Relaxed structures from a DFT study of the aqueous oxidation of the Si-Ge bond of SiH3-GeH3 (a cluster model of SiGe) by ClO⁻; 3 further explicit waters

They can include metastable forms and fragments. Learned potentials proposed many of the starting structures.

The reactants' complex (1 Cl, 1 Ge, 12 H, 4 O and 1 Si atoms, charge -1, singlet), relaxed in B3LYP-D4 in a continuum of water:
19
pbc="F F F"
Si -1.101 0.132 -1.8
Ge 0.807 1.564 -1.678
O 0.512 -0.46 1.721
Cl 1.354 -0.373 3.198
O -1.272 1.516 1.655
O 2.025 -1.784 -0.027
O -1.348 -2.367 1.906
H -1.101 -0.89 -0.726
H -2.347 0.936 -1.698
H -1.105 -0.566 -3.114
H 0.84 2.378 -0.37
H 0.785 2.56 -2.858
H 2.118 0.756 -1.774
H -0.58 0.793 1.675
H -0.892 2.193 1.077
H 1.471 -1.264 0.623
H 2.27 -1.137 -0.705
H -0.646 -1.656 1.849
H -1.791 -2.329 1.046

The products' complex (1 Cl, 1 Ge, 12 H, 4 O and 1 Si atoms, charge -1, singlet), relaxed in B3LYP-D4 in a continuum of water:
19
pbc="F F F"
Si -2.628 0.162 0.58
Ge -0.297 -1.988 0.625
O -1.068 -0.34 0.339
Cl 2.397 2.411 -1.405
O 3.231 -0.523 -0.566
O 0.78 1.67 1.242
O -0.104 0.614 -2.203
H -3.558 -0.58 -0.308
H -2.677 1.608 0.262
H -3.033 -0.06 1.99
H -1.336 -2.807 1.403
H -0.006 -2.543 -0.772
H 0.967 -1.684 1.436
H 2.628 -0.729 0.165
H 2.987 0.394 -0.828
H 1.283 1.94 0.442
H 0.173 0.974 0.922
H 0.664 1.19 -1.993
H -0.404 0.289 -1.332

An intermediate (1 Cl, 1 Ge, 12 H, 4 O and 1 Si atoms, charge -1, singlet), relaxed in B3LYP-D4 in a continuum of water:
19
pbc="F F F"
Si 0.625 0.765 -2.064
Ge 0.959 -1.422 -1.117
O -0.285 1.144 -0.236
Cl -0.906 2.732 -0.033
O -1.217 -0.341 3.113
O -2.361 -0.423 0.519
O 1.16 0.756 2.022
H 1.535 1.892 -1.716
H 1.323 0.36 -3.376
H -0.686 1.139 -2.666
H 0.315 -2.475 -2.056
H 0.447 -1.732 0.307
H 2.478 -1.738 -1.117
H -0.346 0.022 2.84
H -1.697 -0.428 2.26
H -1.604 0.123 0.176
H -2.216 -1.303 0.14
H 0.69 0.892 1.157
H 1.785 0.036 1.847
